Calculated properties

r2SCAN ΔSCF on r2SCAN+rVV10 geometries run on hydroxylated monoclinic HfO2(001), with 7.6 bridging OH per nm², surface O atom (bonded to 2 Hf; accepting an H bond from O; 0.7 Å below the adsorbate-free surface's top heavy atom) beside reacted HBr (split into Br (on Hf) and H (on O)), coverage 0.95 per nm² (remark: its lab check passed, but had no case like this; other products may be lower) finished: O 1s binding energy (referenced to the vacuum level of the adsorbate-free surface, calibrated to one measured line) = 534.71 eV, O 1s BE shift from the substrate signal = -0.59 eV, ΔBE_initial(O 1s) vs. substrate peak = -0.69 eV, relaxation contribution to the O 1s chemical shift with respect to the substrate peak = 0.10 eV
HSE06 ΔSCF on r2SCAN+rVV10 geometries run on a-SiO₂ with OH coverage of 4.1 nm⁻², O atom (in CH5OSi; bonded to H and Si; accepting an H bond from O) of the adsorbed product of the step O-SiHMe(OEt)* + H2O → O-SiHMe(OH)* + EtOH (earlier: SiHMe(OEt)2 binds at O-H and loses OEt as EtOH), coverage 0.69 × 10¹⁴ cm⁻² (remark: its lab check passed, but had no case like this; one small patch, and a learned potential made the glass; the surface is metastable, as it has a lower form; the product may have lower forms) finished: O 1s binding energy (referenced to the vacuum level of the adsorbate-free surface, calibrated to one measured line) = 538.70 eV, O 1s BE shift from the substrate signal = 0.53 eV